Computed values

Within r2SCAN+rVV10, P<sub>S</sub><sup>×</sup> (site 5 of 6) in NaP<sub>2</sub>S<sub>6</sub>Y (P-1, No. 2) (supercell of 40 atoms) is found to have a net spin moment of the cell of 1 μB and a largest spin moment on one atom of 0.341 μB. Mg<sub>Li</sub> (site 2 of 2) in CaCl<sub>6</sub>Li<sub>2</sub>Pb (R3, No. 146) (substitution level 1/8) was studied in MS0, where its net spin moment of the cell equals 0.998 μB and its largest spin moment on one atom equals 0.341 μB. Within r2SCAN+D3(BJ)-ATM, a neutral Ca interstitial in BaCaZnS3 (Cmcm) (36-atom cell) (remark: doubtful) is found to have a net spin moment of the cell of 0.250 μB and a largest spin moment on one atom of 0.024 μB. V<sub>Sb</sub><sup>×</sup> in Ca<sub>2</sub>O<sub>7</sub>Sb<sub>2</sub> (Fd-3m, No. 227) (supercell of 44 atoms) was studied in DFT-LDA, where its net spin moment of the cell equals 5 μB and its largest spin moment on one atom equals 0.472 μB. Aluminum incorporated on the nickel sublattice (AlNi) in barium nickelate (P63mc, hexagonal) (1 out of 6) was studied in GGA-PBEsol (remark: doubtful: the moment doesn't fit the electron count, so bands are partly filled on this k-mesh), where its net spin moment of the cell equals 0.829 μB and its largest spin moment on one atom equals 0.078 μB. Within r²SCAN, S<sub>Sb</sub> in a sheet of OSbSe (substitution level 1/10) is found to have a net spin moment of the cell of 1 μB and a largest spin moment on one atom of 0.316 μB. Within GGA-PBEsol, Cu<sub>Zn</sub> in ordered Mg<sub>0.75</sub>Zn<sub>0.25</sub>O (P-43m, No. 215) (substitution level 1/4) is found to have a net spin moment of the cell of 1 μB and a largest spin moment on one atom of 0.593 μB. Within optB86b-vdW, V<sub>O</sub><sup>×</sup> in OPoSr<sub>2</sub> (P4/nmm, No. 129) (supercell of 32 atoms) (remark: doubtful) is found to have a net spin moment of the cell of 0.237 μB and a largest spin moment on one atom of 0.011 μB.